| Crystal | Symmetry | Case | Theory | Remark | Result |
|---|---|---|---|---|---|
| WFeS₃Se | P3m1, #156 | - | rev-vdW-DF2 | - | density of states N(E) averaged over approximately EF ± 0.2 eV 0.504 states/eV per atom; spin polarization ratio near the Fermi energy -45.05 %; max. atomic spin moment ms 1.524 μB |
| Nb₃Zr₂C₂N₃ | R3m, #160 | at 12 GPa | r2SCAN+rVV10 | - | density of states N(E) averaged over approximately EF ± 0.2 eV 0.314 states/eV per atom |
| Zn₂VGe | P4/mmm, #123 | on the lattice of HfZn2Ge | DFT (PBEsol) | - | density of states N(E) averaged over approximately EF ± 0.2 eV 0.975 states/eV per atom; ⟨vF⟩ 2.926 10⁵ m/s; spin polarization ratio near the Fermi energy 56.89 %; max. atomic spin moment ms 1.334 μB |
| TaZrSe₂Te₂ | P6̄m2, #187 | - | DFT (PBE) | - | density of states N(E) averaged over approximately EF ± 0.2 eV 0.779 states/eV per atom |
| SnSi₄C₃Ge₂ | R3m, #160 | - | r2SCAN+rVV10 | - | density of states N(E) averaged over approximately EF ± 0.2 eV 0.146 states/eV per atom |
| antiperovskite GaCr₃N | - | -3.6% biaxial strain in the (001) plane, other dimensions held | DFT (PBE) | - | density of states N(E) averaged over approximately EF ± 0.2 eV 0.937 states/eV per atom; strain energy Es 60.87 meV atom⁻¹; ⟨σ∥⟩ (tension positive) -26.50 GPa |
| MoW₄C₅ | Cm, #8 | at 5 GPa | DFT (PBEsol) | - | density of states N(E) averaged over approximately EF ± 0.2 eV 0.159 states/eV per atom |
| NiAs-type MoN | - | -1% uniaxial strain along [1-100] | DFT (PBE) | doubtful: the k-mesh, or the interpolation on it, may be too coarse | density of states N(E) averaged over approximately EF ± 0.2 eV 0.476 states/eV per atom; ⟨vF⟩ 6.845 10⁵ m/s |
| CuAl₂ | I4/mmm, #139 | +2% uniaxial strain along [100] | r2SCAN+D3(BJ) | - | density of states N(E) averaged over approximately EF ± 0.2 eV 0.357 states/eV per atom |
| FePt2Ni | P4/mmm | +2.25% shear strain between [100] and [001] | optB86b-vdW | - | density of states N(E) averaged over approximately EF ± 0.2 eV 0.901 states/eV per atom; ⟨vF⟩ 3.376 10⁵ m/s; spin polarization ratio near the Fermi energy -53.99 %; max. atomic spin moment ms 3.105 μB; strain energy Es 2.510 meV atom⁻¹; shear stress σs 2.662 GPa |
| Sn₂AuPd₂Ag | P3m1, #156 | - | DFT-LDA | - | density of states N(E) averaged over approximately EF ± 0.2 eV 0.333 states/eV per atom |
| Ta₂HfVSi₂ | Amm2, #38 | at 6 GPa | rSCAN | - | density of states N(E) averaged over approximately EF ± 0.2 eV 0.648 states/eV per atom |